Calculated properties

HSE06 predicts that the point defect Na_B in Al7BN8 (Cm) (ordered phase of the alloy) has a nearest-neighbor Na-N distance (charge state +1) of 2.25 angstrom, a Na off-site displacement, q = +1 of 0.22 angstrom, a nearest-neighbor Na-N distance (charge state 0) of 2.21 angstrom, a Na off-site displacement, q = 0 of 0.16 angstrom, a nearest-neighbor Na-N distance (charge state -1) of 2.22 angstrom and a Na off-site displacement, q = -1 of 0.15 angstrom.

a collision-limit estimate on r2SCAN-D4//PBE0-D3(BJ) gives the gas-phase reaction Ge(iPrCp)2 → Ge(iPrCp) + iPrCp (remark: not checked against measurements) an upper limit of log10 k∞ (k∞ in s⁻¹) at 200 °C of -6.1, an upper limit of log10 k∞ (k∞ in s⁻¹) at 300 °C of -1.3 and an upper limit of log10 k∞ (k∞ in s⁻¹) at 400 °C of 2.1.

harmonic transition-state theory on rev-vdW-DF2 gives the elementary step Rh(CH3)(PF3)2* + H* → Rh(PF3)2* + CH4* on Rh(111) (remark: this method missed its lab check on barriers) a log10 of the forward rate constant in site⁻¹ s⁻¹ at 200 °C and unit coverages of 6.6, a log10 of the forward rate constant in site⁻¹ s⁻¹ at 300 °C and unit coverages of 7.8, a log10 of the forward rate constant in site⁻¹ s⁻¹ at 400 °C and unit coverages of 8.6 and a log10(k_rev/s⁻¹) at 300 °C, per site at unit coverages of 5.7.

r2SCAN-D4//ωB97X-D3(BJ) gives the gas-phase ion-pair formation e⁻ + TiCl2(NMe2)2 → TiCl2(NMe2)⁺ + NMe2⁻ + e⁻ (remark: not checked against measurements) a minimum energy thermochemically required for the reaction at 0 K of 10.16 eV.

r²SCAN gives a Ti vacancy in a stack of amorphous HfO2 between TiN(001) electrodes (interface 1, electrode-side interfacial plane, coordination 5 N + 1 O, 8.6×10^13 cm^-2) (remark: one site in one model; only its sign was checked against measurements) an electron barrier shift (positive for an increase in effective work function) of 0.15 eV.

ωB97M(2)//PBE0-D3(BJ) gives the gas-phase reaction Si(NHtBu)4 → Si(NH2)(NHtBu)3 + Me2C=CH2 (remark: not checked against measurements) a reaction enthalpy at 298 K of 64.6 kJ mol⁻¹.

HSE06 on r2SCAN+rVV10 geometries predicts that polar orthorhombic (Pca21) HfO2 with Si on 6.25% of the cation sites ((001) film biaxially strained by -2%, one Hf30Si2O64 SQS, P reversal in 32 f.u., lowest path found, path unconstrained) (remark: the saddle is unconfirmed) has a theoretical bandgap (at the transition state) of 6.12 eV.

LC-ωPBE-D3(BJ)/SMD//B3LYP-D4 gives the aqueous cleavage of the Ge-O bond of Ge(OH)3-OGe(OH)3 (a cluster model of GeO2) by Cl⁻ (3 further explicit waters, etchant at 1 mol/L, associative path) (remark: this method missed its lab check) a maximum Gibbs energy rise from the reactants or any minimum to a later transition state at 25 °C of 72.8 kJ mol⁻¹ and a log10 of the per-bond transition state theory rate in s⁻¹ at 25 °C in 1 M etchant of 0.0.

optB88-vdW//rev-vdW-DF2 gives SiF2I* dissociation to SiFI* + F* over the Ru/Si-terminated CsCl-type RuSi(110) slab (remark: not checked against measurements) a reaction energy with each species adsorbed separately of 0.93 eV.

PBE0-D3(BJ)//ωB97X-D3(BJ) predicts that the gas-phase dissociative electron attachment e⁻ + SiH3(nBu) → SiH2(nBu) + H⁻ (remark: not checked against measurements) has a minimum energy thermochemically required for the reaction at 0 K of 3.15 eV.

ωB97M-V//r2SCAN+rVV10 gives the reaction Al* + F* + HCl(g) → AlCl* + HF(g) at the added Al atom (originally bonded to 5 F) on α-AlF3(01-12) + 1 AlF3 (surface area of 1.92 nm² per cell) (remark: not checked against measurements) a ΔE_uptake of the ligand of 0.29 eV.

CCSD(T)//ωB97X-D3(BJ) predicts that Cl⁺ fragment ion production via e⁻ + WF4Cl → WF4 + Cl⁺ + 2e⁻ in the gas phase (remark: not checked against measurements) has a minimum energy thermochemically required for the reaction at 0 K of 16.02 eV.

ωB97X-D3(BJ) predicts that gaseous Ni(MeCp)H (name: hydrido(methylcyclopentadienyl)nickel) has a ZPE of 3.210 eV.

harmonic transition-state theory on optB88-vdW//rev-vdW-DF2 gives the reaction between adsorbed Al(N(CH3)2)3 and adsorbed RuCl4 yielding Al(N(CH3)2)3Cl and RuCl3 adsorbates on aluminum-terminated RuAl(100) (remark: the same calculation in rev-vdW-DF2 missed its lab check on barriers; the barrier may be too low, as DFT didn't follow the whole path; a lower minimum lies just before the saddle; only an estimate, as no saddle converged) a log10 of the forward rate constant in site⁻¹ s⁻¹ at 200 °C and unit coverages of 10.4, a log10 of the forward rate constant in site⁻¹ s⁻¹ at 300 °C and unit coverages of 10.9 and a log10 of the forward rate constant in site⁻¹ s⁻¹ at 400 °C and unit coverages of 11.3.

harmonic transition-state theory on RPBE//rev-vdW-DF2 predicts that Ti(NH)I2* → Ti(NH)I* + I* on N/Ti-terminated TiN(100) (remark: no saddle was found on the path) has a decadic logarithm of the forward rate coefficient in s⁻¹ at 200 °C of 4.8, a decadic logarithm of the forward rate coefficient in s⁻¹ at 300 °C of 6.4, a decadic logarithm of the forward rate coefficient in s⁻¹ at 400 °C of 7.5 and a log10(k_rev/s⁻¹) at 300 °C, per site at unit coverages of 11.9.

ωB97M-V/C-PCM//B3LYP-D4 predicts that Ge-Ge bond cleavage in GeH(GeH3)2-GeH3 (a cluster model of germanium) by OH⁻ in aqueous solution (extra explicit H2O: 3, etchant: 1 mol/L, pathway: direct, no adduct) (remark: this method missed its lab check; ωB97M-V's barriers for Ge and SiGe are far above those from measured etch rates) has a maximum Gibbs energy rise from the reactants or any minimum to a later transition state at 25 °C of 106.5 kJ mol⁻¹ and a log10 of the per-bond transition state theory rate in s⁻¹ at 25 °C in 1 M etchant of -5.9.